First-principles data

When a C atom (in C8H19N2OW; bonded to N and 3 C; one of 2 alike) of the adsorbed product of the step O-W(NtBu)2(NMe2)* + H2O → O-W(NtBu)2(OH)* + HNMe2 (earlier: W(NtBu)2(NMe2)2 binds at O-H and loses NMe2 as HNMe2) on hydroxylated monoclinic HfO2(-111), with 2.3 terminal OH and 2.3 bridging OH per nm² (coverage 0.76 per nm²) is calculated with PBEsol ΔSCF on r2SCAN+rVV10 geometries (remark: not checked against measurements; the product may have lower forms), the core-level C 1s binding-energy shift (relative to C bonded to N and 3 C in gaseous W(NtBu)2(NMe2)2) is -0.09 eV.
We ran PBEsol ΔSCF on r2SCAN+rVV10 geometries on a C atom (in C3H9OSi; bonded to 3 H and C) of the adsorbed product of the step O-H* + SiHMe(OEt)2 → O-SiHMe(OEt)* + EtOH on amorphous SiO2 with 4.1 OH per nm² (coverage 0.69 per nm²) (remark: not checked against measurements; one small patch, and a learned potential made the glass; the surface is metastable, as it has a lower form; the product may have lower forms) and found that its core-level C 1s binding-energy shift (relative to C bonded to 3 H and C in gaseous SiHMe(OEt)2) is -0.23 eV.
When a C atom (in C5HF6O2; bonded to 3 F and C; one of 2 alike) of reacted hexafluoroacetylacetone (enol) (split into C5HF6O2 (on Zr) and H (on O)) on bare monoclinic-phase ZrO2 (-111) substrate (coverage 0.75 per nm²) is calculated with r2SCAN ΔSCF on r2SCAN+rVV10 geometries (remark: not checked against measurements; other products may be lower), the core-level shift of C 1s with respect to the C bonded to 3 F and C in gaseous hexafluoroacetylacetone, averaged over 2 such atoms is -1.20 eV, the initial-state part of the C 1s shift (relative to C bonded to 3 F and C in gaseous Hhfac, a mean over 2 such atoms) is -0.02 eV and the final-state (screening) part of the C 1s shift (relative to C bonded to 3 F and C in gaseous Hhfac, a mean over 2 such atoms) is -1.18 eV.
When a C atom (in a molecule with no bond to the surface; bonded to 3 H and C) of intact adsorbed EtCOOH on dimerized Si(100) (2×1) fully covered by OH/H pairs, one per dimer, with the OH groups in line along one side of the row (coverage 0.85 per nm²) is calculated with r2SCAN ΔSCF on r2SCAN+rVV10 geometries (remark: not checked against measurements; the surface is metastable, as it has a lower form; at best metastable, as a reacted form is lower), the C 1s BE shift relative to the free EtCOOH molecule (C bonded to 3 H and C) is -1.02 eV, the initial-state part of the C 1s shift (relative to C bonded to 3 H and C in gaseous EtCOOH) is 0.22 eV and the final-state (screening) part of the C 1s shift (relative to C bonded to 3 H and C in gaseous EtCOOH) is -1.24 eV.
We ran PBEsol ΔSCF on HSE06 geometries on a C atom (bonded to 4 Si at 1.75 to 1.88 Å; 2.5 Å from the defect's centre; 1.6 Å into the 4H-SiC from the interface at the Si face (0001) of 4H-SiC) at a C dangling bond (backed by three Si, a C adatom over a second-layer C) with N in place of the C (charge 0; 0.3 Å into the amorphous SiO2 from the interface at the Si face (0001) of 4H-SiC) in a stack of SiO2 on the basal planes of 4H-SiC (remark: atoms' shifts narrowly missed their lab check; one small model of the interface; atoms move off their sites) and found that its C 1s binding energy minus its average over interior sites of the 4H-SiC without the defect is -0.23 eV, its initial-state contribution to the C 1s core-level shift relative to the mean line position inside defect-free 4H-SiC is -0.29 eV and its core-hole screening component of the carbon 1s XPS shift from the mean peak position inside the 4H-SiC without the defect is 0.06 eV.
When a C atom (bonded to 3 H and Si; one of 3 alike) of intact adsorbed SiHMe3 on bare β-Si3N4 (0001) surface (coverage 0.67 per nm²) is calculated with r2SCAN ΔSCF on r2SCAN+rVV10 geometries (remark: not checked against measurements; the surface is metastable, as it has a lower form; at best metastable, as a reacted form is lower), the core-level C 1s binding-energy shift (relative to C bonded to 3 H and Si in gaseous SiHMe3) is 0.18 eV, the initial-state part of the C 1s shift (relative to C bonded to 3 H and Si in gaseous SiHMe3) is 1.35 eV and the final-state (screening) part of the C 1s shift (relative to C bonded to 3 H and Si in gaseous SiHMe3) is -1.17 eV.
When a C atom (bonded to H and 2 C) of intact adsorbed hexafluoroacetylacetone (enol) on bare AlN(10-10) (coverage 1.08 per nm²) is calculated with PBEsol ΔSCF on r2SCAN+rVV10 geometries (remark: not checked against measurements; at best metastable, as a reacted form is lower), the chemical shift ΔEb of the C 1s binding energy relative to the C site bonded to H and 2 C in gas-phase hfacH is -2.11 eV.
We ran PBEsol ΔSCF on r2SCAN+rVV10 geometries on a C atom (in C2H5; bonded to 3 H and C) of reacted AlEt3 (split into C4H10Al (on Ga and O) and C2H5 (on Ga)) on bare β-Ga2O3 (010) surface (coverage 0.73 per nm²) (remark: not checked against measurements; the surface is metastable, as it has a lower form; other products may be lower) and found that its C 1s core-level shift with respect to C bound to 3 H and one C in gas-phase triethylaluminum is 0.02 eV.
We ran PBEsol ΔSCF on r2SCAN geometries on a Ga(Si)-P(C) pair in 4H-silicon carbide in P6_3mc, No. 186 (4H polytype, charge 0, on the C site with 4 Si at 1.89 Å and the Si site with 4 C at 1.89 to 1.90 Å, atom: C with 3 Si at 1.84 to 1.85 Å and 1 Ga at 1.97 Å, 2.0 Å from the defect) (remark: such values missed their lab check) and found that its ΔEB(C 1s) relative to the same site in the perfect lattice is -0.45 eV and its C 1s binding energy minus its site-averaged value in the defect-free lattice is -0.42 eV.
When a C atom (bonded to 3 C) of intact adsorbed Pt(MeCp)Me3 on TaN(100) (cubic, clean, distorted) (coverage 0.65 per nm²) is calculated with RPBE ΔSCF on r2SCAN+rVV10 geometries (remark: not checked against measurements; the thin slab distorts; the surface is metastable, as it has a lower form; partly dissociated, with a bond stretched by over 18%; the slab is probably too thin, so it may be 0.4 eV off), the core-level C 1s binding-energy shift (relative to C bonded to 3 C and Pt in gaseous Pt(MeCp)Me3, after adding the adsorbate-free surface's work function) is -2.71 eV.